* Cu(P(CH3)3)(acac) adsorbed on Al-terminated θ-CuAl2(001) precovered with 21.9 Cu per nm², 1.83 nm² cell, acac: acetylacetonate: rev-vdW-DF2 (remark: this method missed its lab check on clean surfaces; the surface itself rearranges; a bond is so stretched that an adsorbate may be little more than its pieces; the layer rearranges into a lower form than its reference; an adsorbed state may be short-lived; it may split as it lands; the layer is metastable; the clean surface was searched harder than the layer) change in adsorption energy from the clean surface (positive if weaker) 0.90 eV
* amorphous multicomponent oxide with In, Ga and Zn cations in a mole ratio of 2:1:2, O atom (bonded to 4 Zn at 1.92 to 1.98 Å), defect-free, melt-quenched sample 6: DFT-r2SCAN (remark: such values missed their lab check; a learned potential made the glass) quadrupole coupling C_Q of ¹⁷O -1.46 MHz, field-gradient asymmetry η 0.66
* near-interface H_i at the GaAs(110)/HfO2 interface, 6.2 Å into the GaAs from interface 2, the lower (110) face of GaAs against HfO2, bonded to 1 As + 1 Ga at charge +1, bonded to 1 Ga at charge -1: DFT-HSE06 (remark: one site in one model; its depth differs with its charge) net spin moment (charge state +1) 0.00 μB, length of the H atom's shortest bond, to As (charge state +1) 1.528 Å, intrinsic atomic orbital (IAO) charge of the H atom (charge state +1) -0.05 e
* near-interface V_Al in a pseudomorphic Al0.25Ga0.75N/GaN(0001) heterostructure, 6.1 Å into the Al0.25Ga0.75N from interface 2, the N-face (000-1) of GaN against Al0.25Ga0.75N, site bonded to 4 N: TASK (remark: one site in one model; the defect moves or rebonds away from this site; the same calculation in HSE06 missed its lab check) transition level above valence band of GaN (+3/0) 0.08 eV